DFT results

aqueous [MoF6]⁻, octahedral, doublet / B3LYP-D4/C-PCM with 12 explicit outer waters / mean length of the Mo–F bonds: 1.895 Å / hydrogen-bond number NHB (donor: solute, acceptor: outer waters): 0.00 / number of HOH···solute hydrogen bonds from the outer waters: 3
aqueous [MoF7]⁻, capped octahedral, singlet / B3LYP-D4/C-PCM with 12 explicit outer waters / mean length of the Mo–F bonds: 1.893 Å / hydrogen-bond number NHB (donor: solute, acceptor: outer waters): 0.00 / number of HOH···solute hydrogen bonds from the outer waters: 3
[MoO2F2(OH)2]³⁻ dissolved in water, octahedral, S = 1/2 / B3LYP-D4/C-PCM with 12 explicit outer waters / mean length of the Mo–F bonds: 2.101 Å / mean bond length ⟨Mo–O_oxo⟩: 1.787 Å / mean Mo–OH bond distance: 2.092 Å / hydrogen-bond number NHB (donor: solute, acceptor: outer waters): 1 / number of HOH···solute hydrogen bonds from the outer waters: 11
[MoO2F3(OH)]²⁻ dianion in the aqueous phase, singlet state, octahedral geometry / B3LYP-D4/C-PCM with 12 explicit outer waters / mean length of the Mo–F bonds: 2.067 Å / mean bond length ⟨Mo–O_oxo⟩: 1.715 Å / mean Mo–OH bond distance: 1.953 Å / hydrogen-bond number NHB (donor: solute, acceptor: outer waters): 1 / number of HOH···solute hydrogen bonds from the outer waters: 8